- Cs2V5O13 (cesium vanadium oxide) in I4mm: DFT-HSE06 calculated max. energy gap near E_F 2.515 eV, calculated energy of the lowest unoccupied state relative to the highest occupied state 2.515 eV, maximum site-projected spin moment 0.713 Bohr magnetons
- ZnHfO3 in R-3: rMS-RPBEl mean atomic volume 11.8 A^3/atom
- AgCu2Al intermetallic in Pmmn, (001) face, 14.0 Å slab: DFT-HSE06 (remark: doubtful: it includes the strain energy of another functional's geometry) surface formation energy 0.99 J/m²
- Mn2IrGa intermetallic in P4/mmm: BLYP (remark: not the ground state) maximum site-projected spin moment 2.498 Bohr magnetons
- VPdAu intermetallic in I4mm: SevenNet-0 (machine-learned potential) E_form -0.19 eV atom⁻¹
- Cs2CaCd2Te4 (cesium calcium cadmium telluride) in C2/m: DFT-HSE06 calculated max. energy gap near E_F 2.360 eV, calculated energy of the lowest unoccupied state relative to the highest occupied state 2.360 eV
- Ba3ScTi2O9 in P-3m1, Bi substituting for Ti, 1 in 4: rMS-RPBEl (remark: doubtful: it includes the strain energy of another functional's geometry) ΔE_sub 5.93 eV
- Ta3NbS8 in Immm: HISS mean atomic volume 19.9 A^3/atom